Computed values

α-quartz SiO2 (space group P3221, #154), B-Na pair (B_{Si}–Na_{i}), charge -1, spin 1/2, about C1 symmetry, nucleus: O with 2 Si at 1.60 to 1.72 Å and 1 Na at 2.16 Å, 1.72 Å from the atom with the most spin by hybrid DFT (HSE06) (remark: this charge is never the stable one) -> a_iso(¹⁷O) -17.9 MHz, electron–nuclear dipolar coupling constant T for ¹⁷O (A∥ = A_iso + 2T) -1.22 MHz, ¹⁷O quadrupole coupling constant -5.67 MHz, EFG asymmetry parameter η 0.21, net unpaired spin inside the atomic Voronoi polyhedron 0.011 electrons, site-projected net spin of s character (PAW sphere) 0.002 electrons
aqueous cleavage of the Ge-Ge bond of Ge(OGeH3)(GeH3)2-GeH3 (a cluster model of germanium under its native oxide) by HF, 3 further explicit waters, etchant at 1 mol/L, direct path with no adduct by ωB97M-V/SMD//B3LYP-D4 (remark: this method missed its lab check) -> Gibbs energy change ΔG for forming the prereaction complex from the separated reactants at 25 °C 17.0 kJ/mol, Gibbs energy of activation Δ‡G at 25 °C for step 1 (germanium–fluorine bond formation, germanium–germanium bond cleavage and hydrogen transfer) referenced to the separated reactants 139.9 kJ/mol, ΔG(INT) relative to isolated reactants (bond cleaved, new group on central atom, T = 25 °C) 122.0 kJ/mol, ΔG of the product complex vs. separated reactants (25 °C) 2.4 kJ/mol
Ge(111) surface with each top-layer Ge bonded to one Cl, after 1.6 O/nm² are adsorbed, reaction H2O(g) → O(surface) + H2(g), 1.25 nm² cell by rev-vdW-DF2//r2SCAN+rVV10 (remark: r2SCAN+rVV10 missed its lab check on metals; a rebuilt layer, which a real surface needn't reach) -> ΔEr averaged over coverage from 0 to this value 0.66 eV
H interstitial at the SiO2/Si0.75Ge0.25(001) interface (Si0.75Ge0.25 strained to Si), 1.0 Å into the amorphous SiO2 from interface 2, bonded to 1 O at charge +1, bonded to 1 Si at charge -1 by TASK (remark: one site in one model; a metastable level in HSE06; its rebonding leaves an atom further out short of a bond; the same calculation in HSE06 missed its lab check) -> +1/0 trap level above the Si0.75Ge0.25 valence band edge 0.03 eV, 0/-1 trap level above the Si0.75Ge0.25 valence band edge 0.55 eV
HfZrO4 (space group Pc), La on Zr's site next to Ti on Hf's site, polar orthorhombic phase, Hf and Zr in alternate (001) planes, charge -2, spin 1/2, about C1 symmetry, nucleus: La with 8 O at 2.21 to 2.83 Å, part of the defect, 3.58 Å from the atom with the most spin by DD-PBE0 on HSE06 geometries (remark: hardly checked against measurements for such a metal; the isotropic part lacks core polarization) -> A_iso(¹³⁹La) -2.95 MHz, anisotropic ¹³⁹La hyperfine coupling constant b (A∥ = a + 2b) 0.27 MHz
initial complex of MoO(CH3)2Cl2 with Al(CH3)3 on the gas-phase ligand-exchange pathway to MoO(CH3)3Cl + Al(CH3)2Cl, singlet by r2SCAN-D4//ωB97X-D3(BJ) (remark: not checked against measurements) -> relative enthalpy at 298 K (vs. separated reactants) -31.1 kJ/mol
adsorbed CF3C(O)CC(CF3)O on θ-CuAl2(101) with mixed Al/Cu termination by rev-vdW-DF2 (remark: this method missed its lab check) -> ΔEf [H2O(g)/CH4(g)/HF(g)/H2(g) reference] 8.18 eV
cubic BN, C-Si pair (C_{N}–Si_{B}), charge +1, spin 1/2, about C3v symmetry, nucleus: N with 3 B at 1.57 Å and 1 Si at 1.69 Å, 2.81 Å from the atom with the most spin, mean of 3 alike by hybrid DFT (HSE06) (remark: probably depends on the cell's size) -> isotropic part of the nitrogen-14 hyperfine tensor 1.28 MHz, ¹⁴N anisotropic hyperfine constant b (A∥ = a + 2b) 1.73 MHz, CQ(¹⁴N) -0.74 MHz, EFG asymmetry parameter η 0.37, net unpaired spin inside the atomic Voronoi polyhedron 0.025 electrons, site-projected net spin of s character (PAW sphere) 0.001 electrons
a free-standing (110) film of 6 cation layers cut from rutile (P42/mnm) SnO2, 2×1 cell, bare, doped with 2 N for O and 1 O vacancy per 43 Å² cell, dopants in the second cation layer by r2SCAN+rVV10 (remark: not checked against measurements; the k-mesh can miss a band edge) -> E_vac − E_VBM at the surface closest to the dopants 7.91 eV, energy from the valence band maximum to the vacuum level at the far face 7.73 eV, dopant-side electron affinity 6.74 eV, surface electron affinity on the side of the slab furthest from the dopant atoms 6.56 eV, calculated bandgap (counting any surface states) 1.2 eV
amorphous In-Ga-Zn-O (In:Ga:Zn = 10:1:1), O atom (bonded to 2 In and 1 Ga at 1.82 to 2.13 Å), defect-free, quenched sample 5 by DFT (r2SCAN) (remark: such values missed their lab check; a learned potential made the glass) -> ¹⁷O NMR quadrupolar coupling parameter C_Q 5.77 MHz, EFG asymmetry parameter η 0.48
short-circuited metal-insulator-metal stack (metal: Rh(111), insulator: wurtzite Ga0.67Sc0.33N(0001)), 8 cation planes thick, ordered alloy with zigzag chains of the rarer cation, fcc Rh strained to fit the film, abrupt single-domain model, planes counted from the interface that the polarization points away from by r2SCAN+rVV10 (remark: not checked against measurements) -> out-of-plane polar cation–anion displacement in cation layer 7 0.58 Å, out-of-plane polar cation–anion displacement in cation layer 8 0.64 Å
[Ce(HPO4)(H2PO4)(H2O)4] dissolved in water, distorted pentagonal bipyramidal, doublet, ligand bound by 3 phosphoryl O, protonated at phosphoryl O ×3; ligand, in any protonation state: phosphate by ωB97M-V/SMD//B3LYP-D4 with no outer waters -> q_IAO(Ce) 1.51 e, net charge on the H2PO4 ligand from IAO population analysis -0.87 e, net charge on the HPO4 ligand from IAO population analysis -1.29 e, average intrinsic atomic orbital (IAO) charge per coordinated water molecule 0.16 e, maximum hydrogen IAO charge 0.432 e, atomic spin population of cerium 1.01
a-In-Ga-O (cation ratio In:Ga = 1:1), In atom (bonded to 5 O at 2.01 to 2.51 Å), defect-free, quenched sample 6 by DFT (r2SCAN) (remark: such values missed their lab check, which had only other elements; a learned potential made the glass) -> ¹¹⁵In quadrupolar coupling constant C_Q -251 MHz, EFG asymmetry parameter η 0.70
Pd2Al3 (space group P-3m1, #164), suspended 0.44 nm diameter [10-10]-oriented nanowire, 7 atoms per repeat, as Al4Pd3 by PBEsol + non-self-consistent spin-orbit coupling on rescaled r2SCAN geometries (remark: partly reconstructed from the ideal cut; run without spin, though it may be magnetic) -> DOS at EF 0.550 states/(eV atom)
unsupported ultrathin film of alpha-phase Ga2O3 (corundum, R-3c) consisting of 10 cation layers parallel to (11-20), indexed on a 5.0 × 5.0 × 13.4 Å cell, bare by r2SCAN+rVV10 (remark: this method missed its lab check) -> percentage change from bulk in the separation of cation layers 1 and 2 (labelled from the surface inwards, mean of upper and lower faces) 3.3 %, percentage change from bulk in the separation of cation layers 2 and 3 (labelled from the surface inwards, mean of upper and lower faces) 0.1 %, percentage change from bulk in the separation of cation layers 3 and 4 (labelled from the surface inwards, mean of upper and lower faces) 0.0 %, percentage change from bulk in the separation of cation layers 4 and 5 (labelled from the surface inwards, mean of upper and lower faces) -0.1 %, percentage change from bulk in the separation of cation layers 5 and 6 (labelled from the surface inwards, mean of upper and lower faces) -0.1 %
CuAu-I ordered InGaAs2 (space group P-4m2), Sb on Ga's site, an ordered alloy, in its lowest form at each charge by DFT (r2SCAN) (remark: not checked against measurements) -> lowest diagonal component of the elastic dipole tensor in its principal axes, for charge state +1 and a Fermi level at the valence band edge (positive if it swells the crystal) 5.9 eV, intermediate principal double-force moment of the defect (elastic dipole, positive = expansive), charge +1, Fermi level at the top of the valence band 9.3 eV, P1 in the +1 charge state for EF = Ev (elastic dipole principal values ordered P1 ≥ P2 ≥ P3, positive for dilatation of the crystal) 9.3 eV